Computed values

r2SCAN+rVV10 run on α-cristobalite SiO2(101) slab bearing 4.9 single silanols (≡Si-OH) per square nanometer of surface, band of the antisymmetric C-H stretch of CH3 bonded to N (the lower in wavenumber of 2 such; 5 modes per cell) at the reacting site after the step O-H* + HfCp(NMe2)3 → O-Hf(C5H5)(NMe2)2* + HNMe2, computational cell 1.6 nm² in area (remark: such values missed their lab check in r2SCAN+rVV10; the product may have lower forms) finished: harmonic wavenumber (intensity-weighted mean) = 3005 cm-1, anharmonic wavenumber (Morse estimate) = 2873 cm-1, harmonic wavenumber with D in place of H = 2225 cm-1
r2SCAN+rVV10 run on β-Si3N4(0001) with 6.0 NH2 and 6.0 NH per nm², band of the symmetric Mo-Cl stretch of Cl bonded to Mo (one mode per cell) at the reacting site before the step N-MoCl4* + NH3 → N-MoCl3(NH2)* + HCl (earlier: MoCl5 binds at N-H and loses Cl as HCl; one surface proton had also moved), 1.5 nm² cell (remark: such values missed their lab check in r2SCAN+rVV10; less sure, as it couples to atoms that were held) finished: harmonic wavenumber = 348 cm-1, harmonic wavenumber with D in place of H = 349 cm-1
GGA-PBEsol run on H-terminated Si(111) (one H per surface Si atom), band of the rock of CH3 bonded to Si (the highest in wavenumber of 3 such; 3 modes per cell) at the reacting site after the step Si-H* + SiMe3(NMe2) → Si-SiMe3* + HNMe2, computational cell 1.2 nm² in area (remark: the product may have lower forms) finished: harmonic wavenumber (intensity-weighted mean) = 820 cm-1
r2SCAN+rVV10 run on hydroxylated m-HfO2(-111) with 2.3 terminal and 2.3 bridging OH groups per nm², band of the bend of OH bonded to two Hf (mixed with the rock of CH3 bonded to Si; the lower in wavenumber of 2 such; one mode per cell) at the reacting site after the step O-H* + SiMe3Cl → O-SiMe3* + HCl, computational cell 1.3 nm² in area (remark: such values missed their lab check in r2SCAN+rVV10; the product may have lower forms) finished: harmonic wavenumber = 747 cm-1, harmonic wavenumber with D in place of H = 555 cm-1